Relaxed structures from a DFT study of these cases:
- a regular As-As bond with added 2 F near the interface of Al2O3 on As-terminated GaAs(001)
- a regular As-As bond near the interface of Al2O3 on As-terminated GaAs(001)

They can include metastable forms and reference structures, such as a clean host or a free molecule. Learned potentials proposed many of the starting structures, and made any amorphous part.

A periodic cell (Al56As56F2Ga48H4O78), relaxed in r2SCAN:
244
Lattice="11.3358 0 0 0 11.3358 0 -0.0883 -0.3394 31.3893" pbc="T T T"
As 9.633 3.47 0.06
As 3.635 3.53 0.271
As 1.132 6.539 0.268
As 7.551 7.313 0.309
As 0.873 0.398 0.38
H 0.065 5.48 0.497
As 10.321 10.02 0.547
As 4.86 10.154 0.743
As 6.569 0.591 0.92
Ga 8.587 5.285 1.406
Ga 11.171 2.519 1.631
Ga 2.71 5.276 1.696
Ga 5.383 2.681 1.757
Ga 0.039 8.074 1.809
Ga 5.907 8.182 1.88
Ga 2.758 11.021 1.889
Ga 8.581 10.941 2.079
As 7.079 3.975 3.005
As 4.246 6.743 3.049
As 9.85 6.682 3.126
As 1.324 3.855 3.158
As 4.129 1.168 3.286
As 9.944 1.16 3.296
As 1.446 9.484 3.251
As 7.152 9.54 3.455
Ga 5.658 5.331 4.5
Ga 8.419 2.575 4.578
Ga 11.28 5.297 4.566
Ga 2.877 8.075 4.618
Ga 0.01 10.972 4.635
Ga 2.72 2.549 4.687
Ga 8.557 8.047 4.721
Ga 5.612 11.041 4.666
As 7.06 1.123 6.027
As 9.861 3.927 6.033
As 4.237 3.955 5.999
As 1.406 6.686 6.002
As 7.037 6.685 6.047
As 4.221 9.563 6.039
As 1.38 1.057 6.077
As 9.948 9.55 6.059
Ga 5.635 2.531 7.433
Ga 11.273 2.479 7.449
Ga 0.03 8.127 7.443
Ga 5.652 8.157 7.447
Ga 8.488 10.995 7.427
Ga 2.822 5.322 7.458
Ga 8.462 5.308 7.48
Ga 2.813 10.981 7.477
As 1.388 3.886 8.848
As 9.909 6.742 8.848
As 4.246 1.091 8.851
As 9.878 1.066 8.882
As 7.048 3.901 8.89
As 4.233 6.752 8.873
As 1.406 9.545 8.878
As 7.075 9.578 8.851
Ga 2.82 2.492 10.278
Ga 8.462 2.486 10.307
Ga 11.303 5.303 10.26
Ga 5.658 5.35 10.296
Ga 2.825 8.156 10.308
Ga 8.492 8.151 10.271
Ga 11.295 10.944 10.275
Ga 5.675 11.024 10.268
As 1.398 1.034 11.644
As 7.079 1.069 11.746
As 4.234 3.941 11.694
As 9.849 3.948 11.701
As 1.394 6.698 11.677
As 7.101 6.739 11.719
As 4.269 9.601 11.672
As 9.862 9.556 11.72
Ga 11.267 2.444 12.982
Ga 5.694 2.579 13.107
Ga 2.828 5.345 13.145
Ga 11.248 8.049 13.067
Ga 5.715 8.221 13.082
Ga 2.828 10.987 13.085
Ga 8.455 5.327 13.243
Ga 8.478 10.974 13.205
As 1.351 3.806 14.39
As 1.408 9.434 14.374
As 4.278 1.129 14.478
As 9.937 1.111 14.506
As 4.32 6.83 14.494
As 7.051 9.545 14.639
As 7.038 3.899 14.697
As 9.918 6.725 14.665
Ga 0.052 10.885 15.74
Ga 2.969 2.72 15.863
Ga 11.249 5.05 15.926
Ga 2.888 8.228 15.921
Ga 5.628 11.06 15.991
Ga 8.535 2.439 16.106
Ga 5.56 5.4 16.06
Ga 8.571 8.231 16.143
As 2.113 0.51 16.846
As 1.92 6.122 16.961
As 9.607 10.191 17.154
As 3.767 10.082 17.347
As 3.727 4.429 17.438
As 10.152 3.582 17.503
As 7.026 1.034 17.565
As 7.121 6.723 17.561
H 5.927 2.117 17.73
H 1.502 6.399 18.381
F 1.231 0.615 18.618
Al 8.765 5.226 18.611
F 4.105 7.379 18.695
Al 10.039 9.892 19.445
O 9.823 6.103 19.715
Al 6.407 7.419 19.805
O 10.868 8.375 19.942
O 8.404 10.176 20.113
O 5.355 0.401 20.225
O 8.231 4.36 20.173
Al 7.289 0.185 20.306
O 2.732 2.014 20.283
O 2.089 7.474 20.289
O 2.558 10.306 20.27
Al 1.452 0.58 20.438
Al 3.906 7.481 20.405
O 5.236 8.804 20.423
Al 1.159 9.065 20.441
O 5.501 3.323 20.461
Al 4.318 10.304 20.533
O 0.023 10.667 20.521
O 8.28 1.647 20.593
Al 4.446 1.905 20.594
O 5.257 6.261 20.611
O 0.269 1.982 20.735
O 0.376 4.606 20.674
Al 7.267 3.113 20.844
O 7.83 7.755 20.773
O 2.877 4.717 20.867
Al 1.534 5.9 20.865
Al 9.629 7.433 20.923
Al 1.56 3.268 21.001
Al 9.914 4.766 20.965
Al 4.628 4.759 21.222
Al 9.985 1.692 21.357
Al 7.897 9.257 21.824
O 9.692 3.301 22.135
O 7.237 10.941 22.126
O 9.761 6.076 22.196
O 9.613 8.928 22.172
O 1.021 9.044 22.214
O 1.819 0.606 22.315
O 3.692 7.737 22.282
O 4.37 1.781 22.376
Al 10.924 10.152 22.41
O 4.277 10.322 22.447
O 10.113 0.432 22.565
O 7.015 2.928 22.62
O 1.295 6.337 22.58
O 1.523 3.432 22.946
O 4.862 4.522 22.932
Al 3.464 0.414 23.035
Al 2.063 7.887 22.985
Al 4.953 8.765 23.005
O 6.707 8.528 23.101
Al 5.441 2.677 23.455
Al 8.558 3.085 23.473
Al 1.359 1.776 23.595
Al 7.519 0.236 23.76
Al 1.315 5.038 23.764
Al 9.54 5.947 23.913
O 11.219 10.374 24.214
O 5.973 0.898 24.338
O 8.613 1.573 24.295
O 8.47 4.546 24.402
O 2.765 1.081 24.519
O 8.74 7.399 24.463
Al 10.04 0.43 24.56
O -0.025 1.818 24.633
O 2.77 5.6 24.638
O 2.089 8.532 24.633
O 8.656 10.43 24.585
Al 4.605 5.06 24.653
O 11.089 5.354 24.683
O 4.892 8.294 24.741
Al 6.719 7.702 24.755
O 4.97 3.31 24.999
O 6.261 5.979 25.063
Al 9.107 8.894 25.338
Al 0.794 9.534 25.399
Al 3.517 8.961 25.739
Al 7.493 4.942 25.874
O 4.239 10.574 25.865
Al 5.6 0.35 25.985
Al 2.847 0.53 26.216
O 7.531 8.534 26.242
O 10.733 8.748 26.277
Al -0.018 2 26.408
Al 2.739 6.009 26.425
O 1.896 10.352 26.439
O 10.298 0.536 26.526
O 4.16 5.024 26.534
Al 10.814 5.125 26.505
O 9 5.646 26.643
O 1.71 1.88 26.833
Al 4.745 3.368 26.763
O 6.972 0.049 26.927
O 4.451 1.48 26.855
O 3.212 7.677 26.94
O 10.613 3.473 27.001
O 6.568 3.849 26.986
O 1.132 5.609 26.983
Al 7.695 8.4 27.967
Al 11.117 8.687 28.092
Al 10.329 0.323 28.291
O 3.775 3.142 28.437
Al 8.841 5.675 28.423
O 7.41 6.739 28.488
Al 6.942 0.131 28.644
Al 1.72 2.356 28.585
O 9.399 8.594 28.595
O 10.556 5.523 28.707
O 1.055 7.631 28.662
Al 2.972 7.718 28.742
O 0.182 10.338 28.677
Al 4.446 1.389 28.763
O 11.211 1.772 28.756
Al 6.825 3.575 28.755
O 8.489 4.037 28.907
Al 1.05 5.747 28.918
O 5.143 -0.245 29.003
O 6.243 1.929 28.991
O 8.798 0.008 29.117
O 2.661 0.884 29.076
Al 10.549 3.545 29.089
O 2.92 5.903 29.05
O 1.077 3.9 29.162
O 7.104 9.528 29.214
O 4.843 7.79 29.291
O 5.667 4.86 29.414
O 2.948 9.43 29.373
Al 3.908 4.493 29.634
Al 1.747 10.738 29.555
Al 6.108 6.572 29.746
Al 4.761 9.543 29.746
Al 8.797 9.711 29.947
H 6.861 0.417 30.854

A periodic cell (Al56As56F2Ga48H4O78, charge -2), relaxed in r2SCAN:
244
Lattice="11.3358 0 0 0 11.3358 0 -0.0883 -0.3394 31.3893" pbc="T T T"
As 9.63 3.488 0.089
As 3.654 3.567 0.265
As 1.154 6.567 0.279
As 7.543 7.316 0.319
As 0.876 0.406 0.382
H 0.084 5.507 0.491
As 10.317 10.031 0.547
As 4.857 10.157 0.747
As 6.565 0.599 0.926
Ga 8.579 5.299 1.419
Ga 11.171 2.523 1.641
Ga 2.717 5.291 1.704
Ga 5.383 2.696 1.754
Ga 0.04 8.089 1.815
Ga 5.904 8.188 1.883
Ga 2.756 11.031 1.89
Ga 8.578 10.95 2.079
As 7.075 3.986 3.015
As 9.848 6.697 3.129
As 4.245 6.755 3.062
As 1.325 3.865 3.159
As 4.126 1.182 3.283
As 9.94 1.167 3.303
As 1.444 9.499 3.259
As 7.149 9.55 3.456
Ga 5.655 5.341 4.511
Ga 8.417 2.586 4.585
Ga 11.278 5.309 4.566
Ga 2.873 8.088 4.628
Ga 0.007 10.984 4.646
Ga 2.717 2.558 4.69
Ga 8.555 8.059 4.726
Ga 5.608 11.054 4.665
As 7.053 1.134 6.027
As 9.859 3.941 6.032
As 4.229 3.965 6.002
As 1.4 6.697 6.002
As 4.219 9.579 6.04
As 1.378 1.071 6.084
As 7.034 6.698 6.051
As 9.941 9.561 6.061
Ga 5.625 2.539 7.439
Ga 0.022 8.138 7.449
Ga 8.48 11.007 7.432
Ga 11.271 2.497 7.458
Ga 2.813 5.334 7.465
Ga 8.459 5.319 7.488
Ga 5.648 8.172 7.455
Ga 2.811 10.992 7.489
As 4.24 1.104 8.858
As 9.874 1.076 8.872
As 1.38 3.905 8.856
As 7.039 3.91 8.884
As 4.221 6.77 8.867
As 9.903 6.755 8.851
As 1.399 9.554 8.876
As 7.068 9.594 8.855
Ga 2.808 2.503 10.293
Ga 8.454 2.49 10.303
Ga 11.297 5.325 10.284
Ga 5.643 5.364 10.289
Ga 2.811 8.164 10.321
Ga 8.489 8.169 10.281
Ga 5.667 11.035 10.29
Ga 11.293 10.961 10.279
As 1.384 1.046 11.646
As 7.086 1.077 11.745
As 4.226 3.96 11.683
As 9.834 3.953 11.684
As 1.388 6.717 11.704
As 7.078 6.759 11.7
As 4.235 9.621 11.673
As 9.87 9.57 11.719
Ga 11.243 2.455 12.994
Ga 5.683 2.586 13.098
Ga 11.268 8.1 13.113
Ga 5.684 8.236 13.074
Ga 2.815 11.017 13.125
Ga 2.809 5.329 13.173
Ga 8.437 5.342 13.214
Ga 8.492 10.981 13.222
As 4.243 1.198 14.44
As 1.349 3.774 14.402
As 9.959 1.099 14.525
As 4.298 6.84 14.494
As 1.382 9.51 14.452
As 9.899 6.725 14.623
As 7.037 9.542 14.607
As 7.027 3.925 14.656
Ga 5.658 -0.169 15.875
Ga 11.228 5.052 15.886
Ga 2.842 8.207 15.94
Ga 0.096 10.969 15.924
Ga 8.518 2.443 16.048
Ga 2.791 2.503 15.966
Ga 5.5 5.356 16.051
Ga 8.549 8.198 16.123
As 1.887 6.099 16.951
As 9.555 10.108 17.12
As 3.732 10.229 17.163
As 1.867 0.624 17.382
As 3.667 4.361 17.392
As 7.018 1.077 17.479
As 10.128 3.593 17.457
As 7.075 6.701 17.513
H 5.921 2.178 17.584
H 1.45 6.387 18.361
Al 8.733 5.228 18.572
F 3.976 7.375 18.651
F 9.891 0.713 19.5
Al 4.298 10.245 19.546
Al 9.98 10.163 19.462
O 9.833 6.098 19.649
Al 6.398 7.426 19.756
O 10.789 8.494 19.887
O 5.313 0.322 20.122
O 8.193 4.373 20.125
O 5.214 8.839 20.22
O 8.283 10.147 20.169
O 2.623 10.274 20.192
O 2.778 1.988 20.294
O 2.063 7.475 20.275
Al 3.897 7.526 20.377
Al 1.139 9.062 20.394
Al 7.161 0.129 20.47
Al 1.553 0.553 20.519
O 5.452 3.316 20.476
O 0.179 10.645 20.538
Al 4.476 1.832 20.614
O 5.234 6.274 20.556
O 8.004 1.637 20.708
O 0.385 4.606 20.651
O 7.815 7.705 20.746
O 0.375 1.959 20.764
O 2.865 4.712 20.831
Al 9.628 7.458 20.826
Al 7.205 3.17 20.866
Al 9.916 4.745 20.896
Al 1.536 5.902 20.858
Al 1.587 3.269 20.969
Al 9.97 1.569 21.09
Al 4.603 4.773 21.197
Al 7.88 9.205 21.815
O 9.682 3.222 21.964
O 9.787 6.061 22.128
O 3.744 7.72 22.246
O 9.603 8.903 22.16
O 1.029 9.007 22.188
O 7.143 10.853 22.223
O 1.895 0.566 22.347
O 4.465 1.684 22.386
Al 10.937 10.116 22.356
O 10.103 0.394 22.457
O 1.361 6.346 22.579
O 6.997 3.064 22.667
O 1.577 3.441 22.934
O 4.81 4.54 22.918
Al 2.122 7.922 22.959
Al 3.512 0.361 23.102
O 6.733 8.412 23.095
Al 4.983 8.695 23.078
O 4.211 10.19 23.117
Al 8.617 3.048 23.36
Al 5.448 2.675 23.469
Al 1.412 1.782 23.559
Al 1.387 5.04 23.737
Al 7.496 0.21 23.805
Al 9.607 5.924 23.842
O 8.63 1.552 24.219
O 11.215 10.346 24.163
Al 10.054 0.418 24.423
O 6.002 0.935 24.422
O 8.615 4.48 24.373
O 2.795 1.142 24.547
O 8.805 7.353 24.451
O -0.008 1.793 24.561
Al 4.638 5.074 24.644
O 11.154 5.349 24.641
O 2.13 8.534 24.642
O 8.674 10.42 24.586
O 2.8 5.593 24.664
Al 6.808 7.601 24.739
O 4.974 8.098 24.801
O 4.942 3.322 24.994
O 6.363 5.875 25.025
Al 9.156 8.878 25.298
Al 0.824 9.557 25.363
Al 3.626 8.88 25.674
Al 7.588 4.848 25.822
Al 5.571 0.303 26.015
O 4.21 10.51 26.015
Al 2.822 0.539 26.223
O 7.591 8.489 26.217
Al -0.014 1.997 26.323
O 10.767 8.746 26.251
Al 10.853 5.093 26.428
Al 2.762 6 26.436
O 10.292 0.571 26.523
O 1.754 10.483 26.451
O 4.213 5.053 26.555
O 9.054 5.61 26.633
O 1.69 1.917 26.844
Al 4.768 3.373 26.751
O 6.953 -0.015 26.943
O 4.449 1.473 26.862
O 3.207 7.681 26.938
O 10.652 3.464 26.977
O 6.617 3.809 26.96
O 1.136 5.609 26.988
Al 7.73 8.409 27.943
Al 11.143 8.716 28.055
Al 10.33 0.356 28.274
O 3.848 3.16 28.432
Al 8.87 5.664 28.404
O 7.456 6.749 28.492
Al 1.648 2.342 28.592
O 9.429 8.615 28.576
Al 6.947 0.129 28.651
Al 6.847 3.567 28.732
O 1.057 7.642 28.657
Al 2.97 7.731 28.728
O 0.169 10.358 28.698
Al 4.452 1.403 28.752
O 11.186 1.789 28.836
O 10.561 5.516 28.79
O 8.514 4.025 28.9
Al 1.05 5.752 28.906
O 5.148 -0.227 29.045
O 6.27 1.923 28.989
O 2.925 5.912 29.044
O 8.802 0.027 29.114
O 2.653 0.91 29.081
Al 10.547 3.566 29.128
O 1.088 3.908 29.18
O 7.13 9.521 29.211
O 4.853 7.799 29.289
O 5.704 4.874 29.398
O 2.946 9.44 29.374
Al 1.746 10.753 29.539
Al 3.939 4.511 29.608
Al 6.135 6.588 29.727
Al 4.755 9.55 29.745
Al 8.827 9.728 29.917
H 6.861 0.42 30.863

A periodic cell (Al56As56F2Ga48H4O78, charge -2), relaxed in r2SCAN:
244
Lattice="11.3358 0 0 0 11.3358 0 -0.0883 -0.3394 31.3893" pbc="T T T"
As 9.644 3.486 0.071
As 3.654 3.546 0.264
As 1.161 6.557 0.27
As 7.563 7.324 0.289
As 0.896 0.413 0.371
H 0.098 5.5 0.515
As 10.336 10.037 0.53
As 4.885 10.161 0.738
As 6.596 0.602 0.905
Ga 8.614 5.306 1.403
Ga 11.21 2.529 1.612
Ga 5.42 2.702 1.731
Ga 2.748 5.294 1.691
Ga 0.071 8.101 1.799
Ga 5.944 8.199 1.873
Ga 2.793 11.042 1.872
Ga 8.618 10.961 2.068
As 7.12 3.987 2.992
As 4.294 6.753 3.039
As 1.367 3.865 3.143
As 9.893 6.7 3.111
As 1.494 9.5 3.235
As 4.178 1.185 3.264
As 9.992 1.174 3.284
As 7.201 9.555 3.441
Ga -0.002 5.316 4.548
Ga 5.713 5.345 4.491
Ga 8.477 2.594 4.565
Ga 2.933 8.092 4.604
Ga 0.07 10.991 4.623
Ga 5.669 11.062 4.647
Ga 2.781 2.568 4.668
Ga 8.615 8.066 4.708
As 7.128 1.134 6.007
As 9.93 3.941 6.012
As 4.302 3.963 5.982
As 1.473 6.694 5.98
As 7.105 6.696 6.027
As 4.294 9.574 6.014
As 10.017 9.56 6.038
As 1.459 1.069 6.055
Ga 0.028 2.499 7.426
Ga 5.709 2.542 7.42
Ga 2.896 5.335 7.445
Ga 0.108 8.141 7.427
Ga 5.732 8.174 7.431
Ga 8.569 11.011 7.412
Ga 8.541 5.325 7.465
Ga 2.901 10.994 7.462
As 4.34 1.093 8.835
As 9.988 1.073 8.839
As 1.477 3.896 8.833
As 9.999 6.749 8.826
As 4.318 6.763 8.843
As 1.502 9.55 8.847
As 7.168 9.586 8.828
As 7.137 3.907 8.859
Ga 2.913 2.491 10.267
Ga 8.584 2.498 10.261
Ga 0.064 5.321 10.258
Ga 5.75 5.362 10.267
Ga 2.919 8.163 10.294
Ga 8.599 8.168 10.258
Ga 0.078 10.962 10.253
Ga 5.786 11.034 10.266
As 1.504 1.035 11.636
As 4.347 3.936 11.648
As 4.361 9.61 11.642
As 7.25 1.067 11.693
As 9.95 3.95 11.672
As 1.496 6.713 11.666
As 7.205 6.744 11.677
As 10.002 9.563 11.684
Ga 0.025 2.448 12.981
Ga 5.859 2.577 13.03
Ga 5.82 8.228 13.041
Ga 2.92 5.312 13.113
Ga 0.052 8.093 13.092
Ga 2.959 11.002 13.105
Ga 8.569 5.346 13.218
Ga 8.665 10.991 13.191
As 4.466 1.165 14.36
As 1.47 3.778 14.365
As 4.43 6.794 14.413
As 1.519 9.486 14.422
As 10.118 1.086 14.55
As 7.219 9.536 14.55
As 7.162 3.906 14.64
As 10.027 6.739 14.637
Ga 2.999 2.489 15.813
Ga 5.854 11.114 15.836
Ga 0.015 5.045 15.888
Ga 2.998 8.147 15.854
Ga 5.62 5.35 16.006
Ga 0.348 10.991 15.953
Ga 8.661 2.447 16.063
Ga 8.678 8.243 16.141
As 2.033 6.07 16.917
As 3.984 10.094 17.055
As 9.725 10.187 17.125
As 2.285 0.583 17.208
As 3.803 4.322 17.327
As 7.119 1.078 17.493
As 10.19 3.657 17.489
As 7.103 6.763 17.502
H 6.005 2.155 17.57
H 1.634 6.376 18.334
Al 8.705 5.239 18.575
F 3.977 7.323 18.699
F 0.402 0.878 18.882
Al 9.973 9.95 19.454
Al 4.176 10.268 19.503
O 9.728 6.113 19.71
Al 6.308 7.456 19.734
O 10.784 8.399 19.941
O 5.22 0.362 20.059
O 8.148 4.337 20.12
O 8.317 10.206 20.11
O 2.448 10.316 20.087
O 5.106 8.872 20.245
Al 7.151 0.17 20.321
O 2.59 2.05 20.294
O 2.016 7.51 20.307
Al 1.251 0.649 20.39
Al 3.841 7.523 20.422
Al 1.083 9.1 20.443
O 5.388 3.288 20.458
O 8.148 1.634 20.624
Al 4.314 1.844 20.562
O 5.203 6.284 20.595
O 11.235 10.654 20.637
O 0.293 4.654 20.71
O 7.729 7.781 20.724
Al 7.161 3.121 20.837
O 2.793 4.755 20.857
Al 1.461 5.946 20.888
Al 9.535 7.455 20.897
O 0.172 2.058 21.021
Al 1.481 3.318 21.044
Al 9.818 4.773 20.953
Al 4.549 4.769 21.187
Al 9.853 1.695 21.416
Al 7.799 9.259 21.804
O 9.535 3.33 22.136
O 7.098 10.93 22.128
O 9.668 6.089 22.18
O 9.507 8.916 22.175
O 0.965 9.063 22.227
O 1.724 0.568 22.298
O 4.314 1.685 22.341
O 3.676 7.707 22.285
Al 10.827 10.139 22.412
O 9.946 0.403 22.602
O 6.898 2.949 22.626
O 1.258 6.388 22.609
O 4.756 4.516 22.906
Al 3.34 0.356 23.024
O 1.502 3.479 22.983
Al 2.051 7.952 22.985
O 6.66 8.49 23.096
Al 4.902 8.737 23.067
O 4.081 10.205 23.051
Al 5.325 2.631 23.441
Al 1.278 1.789 23.531
Al 8.433 3.096 23.48
Al 7.42 0.238 23.756
Al 1.295 5.078 23.77
Al 9.503 5.945 23.894
O 11.08 10.325 24.227
O 8.509 1.588 24.307
O 5.903 0.916 24.375
O 8.45 4.544 24.424
Al 9.938 0.433 24.541
O 2.679 1.13 24.502
O 8.711 7.391 24.471
O 11.231 1.807 24.591
Al 4.566 5.069 24.628
O 8.548 10.441 24.604
O 11.052 5.368 24.678
O 2.738 5.626 24.658
Al 6.721 7.661 24.746
O 2.051 8.549 24.672
O 4.908 8.173 24.799
O 4.9 3.32 24.982
O 6.251 5.937 25.047
Al 9.081 8.911 25.315
Al 0.742 9.562 25.4
Al 3.553 8.905 25.688
Al 7.469 4.929 25.881
Al 5.508 0.315 25.99
O 4.13 10.538 26.003
Al 2.751 0.557 26.187
O 7.515 8.518 26.241
O 10.688 8.746 26.291
Al -0.071 2.016 26.353
Al 2.707 6.015 26.435
O 10.217 0.583 26.534
O 4.133 5.038 26.544
Al 10.778 5.127 26.478
O 1.68 10.509 26.464
Al 4.7 3.371 26.74
O 8.974 5.643 26.662
O 4.392 1.491 26.845
O 1.646 1.948 26.821
O 6.886 0.019 26.933
O 3.164 7.691 26.947
O 10.582 3.483 27.008
O 6.532 3.84 26.98
O 1.084 5.624 26.99
Al 7.667 8.407 27.959
Al 11.076 8.704 28.088
Al 10.285 0.349 28.288
O 3.756 3.156 28.431
Al 8.811 5.679 28.436
O 7.38 6.746 28.489
Al 6.894 0.14 28.642
Al 1.652 2.366 28.569
O 9.363 8.597 28.61
Al 4.401 1.401 28.738
Al 6.784 3.58 28.744
O 1.013 7.647 28.674
Al 2.931 7.734 28.738
O 0.118 10.351 28.705
O 11.165 1.784 28.8
O 10.517 5.526 28.762
O 8.447 4.041 28.921
Al 1.011 5.759 28.912
O 5.102 -0.221 29.036
O 6.209 1.935 28.986
O 2.883 5.915 29.039
O 8.751 0.015 29.115
O 2.613 0.908 29.056
Al 10.52 3.559 29.096
O 1.05 3.914 29.17
O 7.062 9.526 29.217
O 4.807 7.793 29.304
O 5.639 4.876 29.412
O 2.918 9.444 29.375
Al 1.712 10.753 29.517
Al 3.88 4.507 29.609
Al 6.083 6.584 29.743
Al 4.736 9.551 29.739
Al 8.762 9.719 29.944
H 6.89 0.415 30.84

A periodic cell (Al56As56F2Ga48H4O78, charge -1, net moment 1 μB), relaxed in r2SCAN:
244
Lattice="11.3358 0 0 0 11.3358 0 -0.0883 -0.3394 31.3893" pbc="T T T"
As 9.636 3.466 0.057
As 3.642 3.525 0.262
As 1.146 6.537 0.262
As 7.554 7.305 0.289
As 0.883 0.395 0.365
H 0.082 5.479 0.508
As 10.327 10.018 0.531
As 4.871 10.145 0.733
As 6.582 0.586 0.902
Ga 8.6 5.287 1.389
Ga 11.193 2.513 1.606
Ga 5.404 2.681 1.729
Ga 2.731 5.277 1.682
Ga 0.056 8.08 1.791
Ga 5.927 8.181 1.865
Ga 2.776 11.023 1.866
Ga 8.6 10.944 2.061
As 7.101 3.972 2.984
As 4.272 6.74 3.031
As 1.346 3.852 3.137
As 9.873 6.684 3.103
As 1.472 9.484 3.229
As 4.156 1.168 3.26
As 9.97 1.159 3.277
As 7.179 9.54 3.435
Ga 5.689 5.331 4.477
Ga 11.309 5.3 4.538
Ga 8.452 2.578 4.553
Ga 2.908 8.077 4.594
Ga 0.043 10.974 4.61
Ga 5.644 11.046 4.638
Ga 2.755 2.553 4.658
Ga 8.59 8.05 4.697
As 1.424 1.057 6.045
As 7.098 1.123 5.998
As 9.899 3.928 6.003
As 4.273 3.954 5.973
As 1.442 6.684 5.972
As 7.075 6.684 6.018
As 9.986 9.549 6.031
As 4.261 9.564 6.007
Ga -0.01 2.484 7.411
Ga 5.678 2.533 7.404
Ga 2.864 5.326 7.429
Ga 8.507 5.313 7.449
Ga 0.074 8.129 7.413
Ga 5.698 8.162 7.415
Ga 2.862 10.984 7.445
Ga 8.533 11 7.396
As 4.297 1.09 8.819
As 9.942 1.066 8.834
As 1.438 3.886 8.817
As 9.958 6.741 8.814
As 4.28 6.758 8.834
As 1.459 9.545 8.837
As 7.126 9.579 8.816
As 7.098 3.902 8.852
Ga 2.874 2.491 10.246
Ga 0.021 5.306 10.231
Ga 8.551 8.158 10.237
Ga 0.025 10.95 10.236
Ga 5.736 11.027 10.237
Ga 8.536 2.492 10.251
Ga 5.711 5.358 10.252
Ga 2.878 8.161 10.272
As 1.457 1.033 11.612
As 4.299 3.942 11.641
As 1.451 6.704 11.639
As 4.317 9.608 11.631
As 7.18 1.065 11.68
As 9.906 3.948 11.662
As 7.157 6.745 11.671
As 9.943 9.554 11.674
Ga -0.014 2.441 12.952
Ga 5.807 2.589 13.018
Ga -0.011 8.06 13.05
Ga 5.77 8.229 13.031
Ga 2.881 5.335 13.094
Ga 2.898 11 13.069
Ga 8.52 5.345 13.2
Ga 8.579 10.978 13.159
As 1.409 3.806 14.342
As 4.399 1.165 14.357
As 4.382 6.815 14.427
As 1.465 9.455 14.368
As 10.025 1.097 14.493
As 7.109 3.914 14.631
As 9.975 6.737 14.63
As 7.146 9.538 14.561
Ga 3.039 2.659 15.761
Ga 0.154 10.906 15.808
Ga 5.794 11.137 15.849
Ga -0.043 5.045 15.883
Ga 2.918 8.153 15.858
Ga 8.6 2.453 16.042
Ga 5.599 5.38 16.005
Ga 8.621 8.236 16.129
As 2.179 0.574 16.844
As 1.969 6.085 16.923
As 3.888 10.126 17.092
As 9.639 10.189 17.141
As 3.775 4.38 17.359
As 7.079 1.086 17.491
As 10.171 3.612 17.468
As 7.112 6.734 17.512
H 5.969 2.167 17.579
H 1.575 6.398 18.338
Al 8.723 5.208 18.585
F 3.963 7.34 18.669
F 0.822 0.688 18.768
Al 9.979 9.906 19.461
Al 4.213 10.248 19.556
O 9.755 6.085 19.706
Al 6.343 7.429 19.748
O 10.805 8.37 19.927
O 5.261 0.336 20.083
O 8.178 4.312 20.129
O 8.325 10.17 20.109
O 2.497 10.284 20.121
O 5.143 8.841 20.223
O 2.654 2.008 20.286
O 2.031 7.474 20.295
Al 7.18 0.139 20.366
Al 1.334 0.593 20.422
Al 3.857 7.499 20.4
Al 1.105 9.066 20.43
O 5.426 3.269 20.458
O 8.18 1.605 20.611
Al 4.367 1.826 20.589
O 5.21 6.257 20.564
O 11.262 10.641 20.597
O 0.322 4.618 20.691
O 7.759 7.745 20.739
Al 7.195 3.092 20.841
O 2.822 4.715 20.847
O 0.189 2.008 20.855
Al 1.491 5.906 20.887
Al 9.566 7.422 20.903
Al 1.504 3.271 21.012
Al 9.853 4.745 20.954
Al 4.576 4.745 21.191
Al 9.898 1.667 21.387
Al 7.825 9.222 21.826
O 9.591 3.29 22.128
O 7.14 10.902 22.149
O 9.701 6.059 22.18
O 9.543 8.897 22.164
O 0.989 9.044 22.209
O 1.744 0.577 22.303
O 3.694 7.688 22.264
O 4.347 1.67 22.358
Al 10.86 10.125 22.408
O 10.006 0.396 22.587
O 6.941 2.912 22.625
O 1.279 6.358 22.601
O 4.797 4.496 22.905
Al 3.369 0.34 23.033
O 1.496 3.44 22.955
Al 2.069 7.924 22.974
O 4.111 10.19 23.002
O 6.671 8.462 23.097
Al 4.913 8.712 23.073
Al 5.371 2.602 23.456
Al 8.482 3.06 23.475
Al 1.315 1.772 23.572
Al 7.454 0.21 23.78
Al 1.304 5.044 23.763
Al 9.518 5.918 23.899
O 11.133 10.319 24.215
O 8.549 1.555 24.306
O 5.936 0.896 24.381
O 8.467 4.513 24.412
O 2.709 1.099 24.512
O 8.723 7.367 24.461
Al 9.98 0.408 24.55
O 11.259 1.792 24.61
Al 4.583 5.041 24.63
O 2.751 5.583 24.649
O 8.592 10.407 24.598
O 11.068 5.34 24.676
O 2.07 8.52 24.656
Al 6.729 7.632 24.751
O 4.913 8.149 24.796
O 4.912 3.292 24.982
O 6.265 5.909 25.044
Al 9.091 8.874 25.326
Al 0.764 9.53 25.396
Al 3.557 8.885 25.697
Al 7.483 4.895 25.874
Al 5.532 0.295 25.998
O 4.162 10.515 25.988
Al 2.778 0.524 26.201
O 7.523 8.491 26.238
O 10.705 8.721 26.28
Al -0.053 1.987 26.38
Al 2.719 5.986 26.427
O 10.242 0.543 26.529
O 4.148 5.012 26.54
Al 10.791 5.104 26.485
O 1.726 10.455 26.46
O 8.981 5.619 26.649
Al 4.711 3.345 26.742
O 4.41 1.464 26.849
O 1.67 1.914 26.823
O 6.915 -0.003 26.931
O 3.173 7.661 26.942
O 10.588 3.459 27.006
O 6.543 3.809 26.976
O 1.102 5.593 26.984
Al 7.674 8.382 27.96
Al 11.088 8.676 28.084
Al 10.297 0.317 28.287
O 3.753 3.128 28.431
Al 8.818 5.655 28.425
O 7.388 6.721 28.486
Al 6.909 0.112 28.642
Al 1.684 2.348 28.571
O 9.373 8.573 28.6
Al 4.414 1.373 28.744
Al 6.795 3.554 28.742
O 10.528 5.504 28.733
O 1.024 7.619 28.666
Al 2.94 7.707 28.735
O 0.132 10.322 28.698
O 11.181 1.758 28.774
O 8.458 4.018 28.91
Al 1.022 5.734 28.909
O 5.114 -0.251 29.023
O 6.216 1.91 28.987
O 2.892 5.889 29.042
O 8.765 -0.008 29.114
O 2.628 0.878 29.06
Al 10.529 3.532 29.082
O 1.056 3.889 29.166
O 7.076 9.504 29.215
O 4.816 7.771 29.295
O 5.646 4.847 29.407
O 2.923 9.417 29.371
Al 1.719 10.727 29.521
Al 3.886 4.482 29.612
Al 6.087 6.557 29.737
Al 4.739 9.527 29.736
Al 8.774 9.694 29.939
H 6.873 0.405 30.837
